Simulation summary

- lithium magnesium bromide (Li2MgBr4) in Cmmm, No. 65: rSCAN (remark: doubtful) hole effective mass (harmonic mean over directions) 1.042 m0
- ilmenite-type MgGeO3 in R-3, -1.5% uniaxial strain along [1-100]: optPBE-vdW (remark: doubtful) hole effective mass (harmonic mean over directions) 1.690 m0
- ZnGeO3 ilmenite, [1-100]–[0001] shear strain: +3%: r2SCAN (remark: doubtful) hole effective mass (harmonic mean over directions) 2.322 m0
- CaGeS2O8 in R-3m, No. 166: EV93 hole effective mass (harmonic mean over directions) 1.419 m0
- Ga2Se2Te in I41md, No. 109: r²SCAN+D3(BJ) (remark: doubtful) hole effective mass (harmonic mean over directions) 0.502 m0
- Al5N3O3 in Pmm2: HLE16 (remark: doubtful) hole effective mass (harmonic mean over directions) 3.302 m0
- lead copper oxide (PbCu2O2) in I41/amd, No. 141: PBEsol (remark: doubtful) hole effective mass (harmonic mean over directions) 0.940 m0
- C6H4ClNO in P21, No. 4, +2% equibiaxial strain in (100): mTASK (remark: doubtful) hole effective mass (harmonic mean over directions) 4.568 m0
- CaZnAsI in R-3m, No. 166, [1-100]–[0001] shear strain: +1.8%: r²SCAN+D3(BJ) hole effective mass (harmonic mean over directions) 0.318 m0, total energy per atom referenced to zero strain 0.228 meV atom⁻¹, shear stress component 0.138 GPa
- H4MnAs3NS6 in R3, No. 146: PBEsol hole effective mass (harmonic mean over directions) 1.251 m0, maximum local spin moment 4.164 Bohr magnetons
- C3H5NS2 in P-1, No. 2, under 4.5 GPa pressure: r2SCAN hole effective mass (harmonic mean over directions) 0.963 m0
- Ge6SSe3Te2 in P3m1, No. 156, +3% biaxial strain parallel to (0001), zero out-of-plane strain: PBEsol hole effective mass (harmonic mean over directions) 0.169 m0, half-trace of the in-plane stress tensor (compression negative) 3.746 GPa
- gallium telluride (Ga2Te3) in I41md, No. 109: r2SCAN hole effective mass (harmonic mean over directions) 0.347 m0; vs expt.: Ga2Te3 (α, cubic, F-43m): hole mass 0.23 m_e
- barium nickel fluoride (BaNiF6) in R-3m, No. 166: PBEsol hole effective mass (harmonic mean over directions) 4.935 m0
- barium scandium oxide (Ba2Sc2O5) in C2/m, No. 12, keeping the Sr2Sc2O5 lattice: PBEsol (remark: doubtful) hole effective mass (harmonic mean over directions) 1.446 m0
- C2As2F12N2Te4 in P21/c, No. 14, under 2 GPa pressure: r²SCAN+D3(BJ) (remark: doubtful) hole effective mass (harmonic mean over directions) 2.704 m0
- HfSn2S5Se in Cm, No. 8, under 1 GPa pressure: TASK (remark: doubtful) hole effective mass (harmonic mean over directions) 0.764 m0
- strontium lead tin oxide (SrPbSn2O6) in P4/nbm, No. 125: PBEsol hole effective mass (harmonic mean over directions) 1.276 m0, energy relative to the ordered I-42m structure 1.408 meV atom⁻¹
- C14H8O2 in P21/c: r2SCAN (remark: doubtful) hole effective mass (harmonic mean over directions) 7.458 m0
- C2H7NS in Cc, at 1.5 GPa: r²SCAN+D3(BJ) hole effective mass (harmonic mean over directions) 1.152 m0
- lanthanum sodium sulfide (LaNa3S3) in R-3, No. 148: LDA (VWN) hole effective mass (harmonic mean over directions) 1.118 m0
- CO2 in P42/mnm, at 2 GPa: mBEEF (remark: doubtful) hole effective mass (harmonic mean over directions) 2.680 m0
- cesium silver cadmium sulfide (CsAgCdS2) in I-4m2, No. 119: mTASK (remark: doubtful) hole effective mass (harmonic mean over directions) 1.083 m0
- NaAlS2 in R-3m: mBJ (remark: doubtful) hole effective mass (harmonic mean over directions) 0.902 m0